Compound & Theory & Remark & Result \\
\hline
Mo (100)/Cu$_{2}$MgSiS$_{4}$ (110) & r²SCAN+rVV10 & this method failed a lab check: work of separation & work per unit area to separate the interface into two free surfaces 2.68 J m⁻² \\
P63/mmc Ru(0001) on Fm-3m PaN(111) & r²SCAN+rVV10 & - & work per unit area to separate the interface into two free surfaces 5.10 J m⁻²; shortest interatomic distance across the interface 2.51 Å; contact potential 1.96 eV \\
BaO (100)/cubic C (100) & r²SCAN+rVV10 & - & work per unit area to separate the interface into two free surfaces 0.731 J m⁻²; shortest interatomic distance across the interface 2.95 Å \\
CuAlTe$_{2}$ (001)/hexagonal MoTe$_{2}$ (0001) & r²SCAN+rVV10 & - & work per unit area to separate the interface into two free surfaces 0.170 J m⁻²; shortest interatomic distance across the interface 3.79 Å; interfacial dipole 0.0734 eV \\
WSi$_{2}$ (101)/Zr$_{2}$Ni (101) & r²SCAN+rVV10 & - & work per unit area to separate the interface into two free surfaces 4.24 J m⁻²; shortest interatomic distance across the interface 2.31 Å; contact potential 1.60 eV \\
P63/mmc C(0001) on F-43m InAs(110) & r²SCAN+rVV10 & this method failed a lab check: work of separation & work per unit area to separate the interface into two free surfaces 0.233 J m⁻² \\
Y (0001) on Ti-terminated Ti$_{3}$AlC$_{2}$ (0001) & r²SCAN+rVV10 & - & reversible work per unit area to separate the interface into two free surfaces 3.14 J m⁻²; work of adhesion (capped at twice the metal surface energy) 2.42 J m⁻²; contact angle (CA) 0 °; metal–substrate distance 2.92 Å \\
monoclinic Ga$_{2}$O$_{3}$ (100)/tetragonal GeO$_{2}$ (110) & r²SCAN+rVV10 & - & work per unit area to separate the interface into two free surfaces 0.631 J m⁻²; shortest interatomic distance across the interface 2.08 Å; interfacial dipole 0.953 eV \\
NaCl (110)/RbLaO$_{2}$ (10$\bar{1}$4) & r²SCAN+rVV10 & - & work per unit area to separate the interface into two free surfaces 0.405 J m⁻²; shortest interatomic distance across the interface 2.39 Å; interfacial dipole 1.27 eV \\
P63/mmc Hf(0001) on I-42m Cu2CdSiTe4(103) & r²SCAN+rVV10 & this method failed a lab check: work of separation & work per unit area to separate the interface into two free surfaces 2.52 J m⁻² \\
ScPtSb (110)/InAs (110), fit 2 & r²SCAN+rVV10 & - & work per unit area to separate the interface into two free surfaces 1.31 J m⁻²; shortest interatomic distance across the interface 2.57 Å; interfacial dipole -0.0600 eV \\
Sn (100)/Sr$_{2}$Ru$_{3}$O$_{10}$ (100) & r²SCAN+rVV10 & - & work per unit area to separate the interface into two free surfaces 1.73 J m⁻²; shortest interatomic distance across the interface 2.06 Å; contact potential -0.0259 eV \\
Zn$_{2}$V$_{2}$O$_{7}$ (110)/MgSe (100) & r²SCAN+rVV10 & - & work per unit area to separate the interface into two free surfaces 0.772 J m⁻²; shortest interatomic distance across the interface 2.03 Å; interfacial dipole 0.498 eV \\
R-3m MgCN2(01-12) on Pnma CaH2(100) & r²SCAN+rVV10 & - & work per unit area to separate the interface into two free surfaces 0.882 J m⁻²; shortest interatomic distance across the interface 1.92 Å; interfacial dipole -0.331 eV \\
BaTe$_{2}$ (101)/BaSe$_{3}$ (001) & r²SCAN+rVV10 & - & work per unit area to separate the interface into two free surfaces 0.583 J m⁻²; shortest interatomic distance across the interface 2.57 Å; interfacial dipole -1.00 eV \\
SrF$_{2}$ (110)/rhombohedral BaTiO$_{3}$ (11$\bar{2}$0) & r²SCAN+rVV10 & - & work per unit area to separate the interface into two free surfaces 0.885 J m⁻²; shortest interatomic distance across the interface 2.40 Å; interfacial dipole -1.40 eV \\
NbAs (101)/AgCu$_{2}$PS$_{4}$ (110) & r²SCAN+rVV10 & this method failed a lab check: work of separation & work per unit area to separate the interface into two free surfaces 1.50 J m⁻² \\
Ge$_{4}$As$_{2}$Te$_{7}$ (0001)/InSe (0001) [P6$_{3}$/mmc] & r²SCAN+rVV10 & - & work per unit area to separate the interface into two free surfaces 0.290 J m⁻²; shortest interatomic distance across the interface 3.96 Å; interfacial dipole -0.149 eV \\
PbS (110)/SrIn$_{2}$P$_{2}$ (10$\bar{1}$0) & r²SCAN+rVV10 & - & work per unit area to separate the interface into two free surfaces 0.585 J m⁻²; shortest interatomic distance across the interface 2.60 Å; interfacial dipole 0.536 eV \\
BaSiN$_{2}$ (010)/CeO$_{2}$ (110) & r²SCAN+rVV10 & - & work per unit area to separate the interface into two free surfaces 0.872 J m⁻²; shortest interatomic distance across the interface 2.72 Å; interfacial dipole -1.88 eV \\
Zr$_{2}$Ni (101)/MoP (10$\bar{1}$1) & r²SCAN+rVV10 & - & work per unit area to separate the interface into two free surfaces 4.14 J m⁻²; shortest interatomic distance across the interface 2.52 Å; contact potential -0.836 eV \\
TiSb$_{2}$ (112)/Re (0001) & r²SCAN+rVV10 & - & work per unit area to separate the interface into two free surfaces 3.12 J m⁻²; shortest interatomic distance across the interface 2.68 Å; contact potential -0.552 eV \\
KNiF$_{3}$ (110)/InP (110), fit 2 & r²SCAN+rVV10 & - & work per unit area to separate the interface into two free surfaces 0.779 J m⁻²; shortest interatomic distance across the interface 2.27 Å; interfacial dipole -1.01 eV \\
ScS (100)/Sb$_{2}$Se$_{3}$ (100) & r²SCAN+rVV10 & this method failed a lab check: work of separation & work per unit area to separate the interface into two free surfaces 0.725 J m⁻² \\
Tb$_{2}$O$_{2}$Te (103)/LaOCl (001) & r²SCAN+rVV10 & - & work per unit area to separate the interface into two free surfaces 0.759 J m⁻²; shortest interatomic distance across the interface 2.73 Å; interfacial dipole -0.355 eV \\
Cu$_{2}$MgSiS$_{4}$ (010)/BaMg$_{2}$As$_{2}$ (0001) & r²SCAN+rVV10 & - & work per unit area to separate the interface into two free surfaces 0.656 J m⁻²; shortest interatomic distance across the interface 2.24 Å; interfacial dipole 0.936 eV \\
Fm-3m Pt(110) on R3m CsGeI3(11-20) & r²SCAN+rVV10 & this method failed a lab check: work of separation & work per unit area to separate the interface into two free surfaces 1.33 J m⁻² \\
Ag$_{2}$ZnSiO$_{4}$ (010)/SrO$_{2}$ (001) & r²SCAN+rVV10 & - & work per unit area to separate the interface into two free surfaces 0.755 J m⁻²; shortest interatomic distance across the interface 2.08 Å; interfacial dipole 1.22 eV \\
LiTl (100)/NiSi (001) & r²SCAN+rVV10 & - & work per unit area to separate the interface into two free surfaces 2.01 J m⁻²; shortest interatomic distance across the interface 2.52 Å; contact potential -1.64 eV \\
Nb$_{5}$Se$_{4}$ (110)/cubic ZrO$_{2}$ (111), fit 3 & r²SCAN+rVV10 & this method failed a lab check: work of separation & work per unit area to separate the interface into two free surfaces 0.751 J m⁻² \\
Cu$_{2}$ZnGeSe$_{4}$ (101)/CuGaSe$_{2}$ (101) & r²SCAN+rVV10 & - & work per unit area to separate the interface into two free surfaces 1.35 J m⁻²; shortest interatomic distance across the interface 2.38 Å; interfacial dipole 0.400 eV \\
InNbO$_{4}$ (010)/rhombohedral Al$_{2}$O$_{3}$ (01$\bar{1}$2) & r²SCAN+rVV10 & - & work per unit area to separate the interface into two free surfaces 2.34 J m⁻²; shortest interatomic distance across the interface 1.88 Å; interfacial dipole -0.692 eV \\